Computed values

formula & symmetry & system & theory & remark & result \\
\hline
Hf5Ti2C7 & P-1 & O substituting for C (site 2 of 4), 1 in 14 & HSE06 & - & substitution energy -4.36 eV \\
ZrSnO4 & I41/a & - & MS2 & doubtful: it includes the strain energy of another functional's geometry & E_f -2.61 eV/atom \\
GePtYb & Pnma, no. 62 & (001) slab, film thickness 3.7 Å & HSE06 & - & N(E) within ~0.2 eV of E_F 0.335 states/eV per atom \\
β-AuTi3 & Pm-3n, no. 223 & substitutional palladium impurity at the titanium site (Pd_Ti), 1/24 substitution & PBEsol & - & N(E) within ~0.4 eV of E_F 1.035 states/eV per atom \\
AgBi2Se3Cl & P21/m & (010) surface, 4.1 Å film & MS1 & - & electron affinity χ 3.90 eV \\
I2OTh & R3m, no. 160 & - & HSE12 & - & theoretical energy gap 2.73 eV \\
trigonal BaSi2 & P-3m1, no. 164 & neutral antisite silicon on the barium sublattice (Si_Ba), Si-rich limit, 27-atom supercell & TM & doubtful: it includes the strain energy of another functional's geometry & E_form 1.86 eV \\
Ba2ScFeO6 & Fm-3m & neutral O interstitial, 40-atom cell & HSEsol & not the ground state & theoretical largest eigenvalue gap in the neighborhood of the Fermi level 1.606 eV; theoretical ε(lowest unoccupied) − ε(highest occupied) 1.606 eV; total magnetic moment per cell 12 Bohr magnetons; maximum local spin moment 2.728 Bohr magnetons \\
LuNaSe2 & R-3m, no. 166 & (11-20) slab, film thickness 4.0 Å & HSE06 & - & theoretical min. direct gap 3.472 eV \\
AlSi2Y & P-3m1, no. 164 & neutral vacancy on the silicon sublattice (V_Si) (4-fold site), periodic cell with 32 atoms & HSE06 & - & N(E) within ~0.4 eV of E_F 0.273 states/eV per atom \\
NbSn2 & I4/mmm, no. 139 & (100) slab, film thickness 5.4 Å & AM05 & doubtful: it includes the strain energy of another functional's geometry & surface energy σ 1.43 J m-2 \\
CrIrNi & - & (010)-oriented film, around 8 Å in thickness, indices relative to the ordered structure's axes, outermost Cr exchanged for W & HSE06 & - & E_vac − E_F 5.35 eV \\